Computed values

one Ir atom replacing one Si atom 4.4 Å under the Si-terminated (112) face of MoSi2 in its tetragonal form; RPBE on rescaled rev-vdW-DF2 geometries (remark: the same calculation in rev-vdW-DF2 missed its lab check on pure metals); substitution energy (Ir taken from solid Ir, Si returned to solid Si) 2.56 eV
hydroxylated monoclinic HfO2(-111) slab carrying 2.3 bridging and 2.3 terminal OH groups per square nanometer, band of the Ti-Cl stretch of Cl bonded to Ti (mixed with the antisymmetric Hf-O stretch of O bonded to three Hf and Ti; antisymmetric Hf-O stretch of OH bonded to two Hf; one mode per cell) at the reacting site after the step O-H* + TiCl4 → O-TiCl3* + HCl, 1.3 nm² surface cell; DFT-PBEsol (remark: such values missed their lab check in r2SCAN+rVV10; the product may have lower forms; less sure, as it couples to atoms that were held); harmonic wavenumber 428 cm-1
ligand redistribution RuH2(O)F2(g) + SiH4(g) → RuH3(O)F(g) + SiH3F(g); ωB97X-D3(BJ); Si-F distance (new bond in the second product) 1.61 Å; Si-F Mayer bond order (new bond in the second product) 1.06; Hirshfeld charge on the Si in the second product 0.43 e
a shorted capacitor of polar (Pca21) Hf0.5Zr0.5O2 (111) between Ru(0001) electrodes, 6 cation planes thick, ordered alloy, hcp Ru strained to fit the film, abrupt single-domain model, polarization counted from cubic fluorite, with Zr in place of all the outermost cations at its top interface, polarized away from the top interface, planes counted from the interface that the polarization points away from; r²SCAN+rVV10 (remark: not checked against measurements); out-of-plane polar cation-anion offset in cation plane 1 0.17 Å; out-of-plane polar cation-anion offset in cation plane 2 0.19 Å; out-of-plane polar cation-anion offset in cation plane 3 0.18 Å; out-of-plane polar cation-anion offset in cation plane 4 0.18 Å; out-of-plane polar cation-anion offset in cation plane 5 0.18 Å; out-of-plane polar cation-anion offset in cation plane 6 0.23 Å
indium monoarsenide (space group F-43m, #216), stretched equally in all directions within (110), thickness unconstrained; DFT-r2SCAN; mean in-plane true stress (at 0.8% biaxial strain) 0.89 GPa; mean in-plane true stress (at 2% biaxial strain) 2.18 GPa; mean in-plane true stress (at 4% biaxial strain) 4.15 GPa; mean in-plane true stress (at 6% biaxial strain) 5.84 GPa; mean in-plane true stress (at 8% biaxial strain) 7.21 GPa; mean in-plane true stress (at 10% biaxial strain) 8.29 GPa
MoOCl4* + SiI3* -> MoOCl3* + SiClI3* on Si-terminated Mo5Si3 (110); harmonic transition-state theory on r²SCAN+rVV10//rev-vdW-DF2 (remark: the same calculation in rev-vdW-DF2 missed its lab check on barriers; a bond is so stretched that an adsorbate may be little more than its pieces; a much lower path may exist; the path's real top is probably higher; only an estimate, as no saddle converged); log10 of the backward rate constant in s⁻¹ (300 °C, per site at unit coverages) -17.6
Cr adsorbed on free-standing single-layer InSe; rev-vdW-DF2 (remark: not checked against measurements); formation energy when neutral (from bcc Cr) 2.66 eV
single Ru adatom on the Cu_0.75Sn_0.25 top layer of Cu(100); RPBE (remark: the same calculation in r2SCAN+rVV10 missed its lab check on metal adatoms; a lower site may have been missed; the adatom is metastable, as it's lower once it enters or rearranges the surface; the adatom is partly embedded, or the surface buckles under it; the added element's arrangement is assumed); adsorption energy from the free atom (negative if bound) -3.136 eV
bare W(110), ordered monolayer of the carboxylic acid C13H23F3O2 (R-COOH → RCOO* + ½ H2, R = 12,12,12-trifluorododecyl), 4.04 molecules per nm², 2 per cell; optB88-vdW on rev-vdW-DF2 geometries (remark: this kind of calculation missed its lab check; such changes were mostly too negative; noisy by about 0.05 eV; a carboxylate has bent over, and binds through its carbon too); change in work function on coating -0.44 eV
aqueous cleavage of the Si-P bond of SiH2(OH)-PH2 (a cluster model of phosphorus-doped silicon) by HF2⁻ with NH4⁺, reactants plus 3 explicit H2O, preformed etchant complex conc. 1 M, associative mechanism; ωB97M-V/SMD//B3LYP-D4 (remark: this method missed its lab check); Gibbs energy of the reactant complex relative to the separated reactants (25 °C) 25.1 kJ/mol; Gibbs energy of the first transition state relative to the separated reactants (Si-F forms and 2 H transfers, 25 °C) 58.6 kJ/mol; Gibbs energy of the intermediate relative to the separated reactants (adduct, 25 °C) 39.7 kJ/mol; Gibbs energy of the second transition state relative to the separated reactants (Si-P breaks and 2 H transfers, 25 °C) 57.9 kJ/mol; Gibbs energy of the product complex relative to the separated reactants (25 °C) -79.4 kJ/mol
otherwise clean, 2×1-reconstructed (001) face of silicon with rebonded steps of type SB, reaction PH2* → PH* + H* (decomposition of an adsorbed fragment; the group's H moves to a surface Si atom that is three or more bonds from its site, and its P atom bonds to a surface Si atom that is bonded to its site) at two neighbouring rebonded atoms at a step's foot (Si-PH2 and Si-H), 4.73 nm² supercell; HSE06-D3(BJ)//r²SCAN+rVV10 (remark: not checked against measurements; a bare dimer is flat rather than buckled in some state; its electronic state is in doubt; the steps were kept buckled, though a level form with spins is lower in some methods); reaction energy (to the product, at the best site found) -1.00 eV
low-cristobalite SiO2(101) carrying 4.9 single silanol (≡Si–OH) sites per nm², etch step (*O)3SiF + HCl(g) + H2O(g) → (*O)2SiClF + *OH + H2O(g) (HCl breaking the Si-O back bond, with H2O as the proton's relay), cell area 1.63 nm²; HSE06-D3(BJ)//r²SCAN+rVV10 with a ωB97M-V cluster correction (remark: not checked against measurements; a proton is already shared or passed in the adsorbed state); co-adsorption energy of both molecules before reaction (negative if bound) -1.27 eV
aqueous conversion of [Ti(C3H2O4)(H2O)4]⁺ (octahedral, doublet, ligand bound by 2 carboxyl O) to [Ti(C3H3O4)(OH)(H2O)4]⁺ (octahedral, doublet, ligand bound by 1 carboxyl O, protonated at carboxyl O), balanced by liquid water; ligand, in any protonation state: malonate; ωB97M-V/SMD//B3LYP-D4 with no outer waters (remark: not checked against measurements); standard Gibbs energy change at 25 °C 14.1 kJ/mol
ligand redistribution Nb(CH3)3Cl2(g) + BH3(g) → NbH(CH3)2Cl2(g) + BH2CH3(g); PBE0-D3(BJ)//ωB97X-D3(BJ) (remark: not checked against measurements; part of the path wasn't followed, so the barrier may be higher); transition-state enthalpy at 298 K (relative to the separated reactants, singlet path) 15.3 kJ/mol
amorphous In-Zn oxide (In:Zn = 5:1), O atom (bonded to 4 In; 2.86 Å from the defect) at an O vacancy holding two H (charge +2; as one H on metal and a hydroxyl; the missing O was bonded to 2 In and 1 Zn; nearest metals Zn at 1.9 Å, In at 2.3 Å, In at 2.5 Å, Zn at 2.7 Å and In at 3.4 Å); HSE06 on r²SCAN geometries (remark: such values missed their lab check; a learned potential made the glass); quadrupole coupling C_Q of ¹⁷O 4.04 MHz
Cl-terminated Ge(110), reaction SiH3(g) + Cl* → SiH3Cl(g) (abstraction by a radical) at a surface Ge atom, 1.36 nm² supercell; RPBE//r²SCAN+rVV10 (remark: not checked against measurements; includes the strain of a crowded layer); reaction energy (from the separated reactants to the separated products) -2.04 eV; reaction energy (from the separated reactants to the adsorbed products, before desorption) -1.86 eV; desorption energy of the gaseous product -0.18 eV
wurtzite AlN (space group P63mc), Be on Al's site next to Hf on Al's site, in its lowest form at each charge; DD-r²SCAN (remark: not checked against measurements); relaxation volume (charge +1, Fermi level at the valence band top) 6.3 Å³; relaxation volume (charge +1, Fermi level at the conduction band bottom) 13.4 Å³; slope of the formation energy with tensile biaxial strain in the (001) plane (charge +1, Fermi level at the valence band top) -39 meV/%; slope of the formation energy with tensile strain under uniaxial stress along [100] (charge +1, Fermi level at the valence band top, minimum over orientations) -16 meV/%; slope of the formation energy with tensile strain under uniaxial stress along [100] (charge +1, Fermi level at the valence band top, maximum over orientations) -11 meV/%
interstitial O near the interface of amorphous HfO2 on amorphous In2O3, 2.5 Å into the amorphous HfO2 from interface 1, bonded to 2 Hf + 1 O at charge +2, bonded to 3 Hf at charge -2, Fermi level at the VBM of amorphous In2O3, against O2 molecules; DFT-HSE06 (remark: one site in one model; not checked against measurements); formation energy (charge +1) 0.20 eV; formation energy (charge 0) 0.83 eV
gaseous BMe2(NHMe), name: dimethyl(methylamino)borane; G0W0@ωB97X-D3(BJ)//ωB97X-D3(BJ); binding energy of occupied level 7 (counted from the highest, with levels of like energy grouped) 14.6 eV; binding energy of occupied level 8 (counted from the highest, with levels of like energy grouped) 15.1 eV; binding energy of occupied level 9 (counted from the highest, with levels of like energy grouped) 15.7 eV; binding energy of occupied level 10 (counted from the highest, with levels of like energy grouped) 17.4 eV
beta-gallia, S substitutional on O, O site in a shell of 3 Ga, mean radius 1.91 Å, charge states +1 and 0 with net moments of 1 μB and 0 μB respectively; DD-r²SCAN (remark: one charge is never the lowest (negative U); the host also self-traps holes; such values missed their lab check); vertical emission energy if radiative (hole capture at charge 0) 0.73 eV; vertical photoionization energy (hole release from charge +1) 2.84 eV
O_i point defect near the interface of a-HfO2 on a-InGaZnO4, 3.8 Å deep into amorphous HfO2 (interface 1), Q = +2 bonded to 3 Hf, Q = -2 bonded to 1 Ga + 2 Hf + 1 In; HISS (remark: one site in one model; shallow levels aren't counted; a charge that is stable in HSE06 wasn't tried in r2SCAN; the defect moves or rebonds away from this site; its depth differs with its charge); stable charge with the Fermi level at the VBM of amorphous InGaZnO4 2 e; stable charge with the Fermi level at the CBM of amorphous InGaZnO4 -2 e
In-Ga-Zn oxide (amorphous, 2:3:1 metal atomic ratio), O atom (of a hydroxyl; neighbours Zn at 1.99 Å (which has 5 O), In at 2.12 Å (5 O); H at 0.984 Å; 0.98 Å from the defect) at interstitial H (charge -1; as a hydroxyl; nearest metals Zn at 2.4 Å, Ga at 2.6 Å, In at 2.7 Å, In at 2.8 Å and Ga at 3.0 Å); DFT-r2SCAN (remark: such values missed their lab check; a learned potential made the glass; it may ionize in a larger cell; metals trap two of the electrons, and in HSE06 such forms are almost never as stable as charge +1); quadrupole coupling C_Q of ¹⁷O -5.12 MHz; field-gradient asymmetry η 0.52
penetration of atomic carbon into the aluminum-terminated (100) surface of NiAl, starting at the energetically preferred surface site and ending at the preferred site in the first 2.15 Å below the surface, 1.5 C atoms/nm²; BEEF-vdW on rescaled rev-vdW-DF2 geometries (remark: not checked against measurements; the saddle leads to a state with a displaced host atom); overall barrier (without zero-point energy) 2.18 eV
clean (001) face of TiSi2 in the C54 structure, F atom (bonded to Ti of the surface) of reacted TaF5 (split into F4Ta (on Si and Ti) and F (on Ti)), 0.64 nm⁻² coverage; RPBE ΔSCF on r²SCAN+rVV10 geometries (remark: not checked against measurements; the thin slab distorts; the surface is metastable, as it has a lower form; other products may be lower); core-level F 1s binding-energy shift (relative to F bonded to Ta in gaseous TaF5, a mean over 5 such atoms, after adding the adsorbate-free surface's work function) -5.60 eV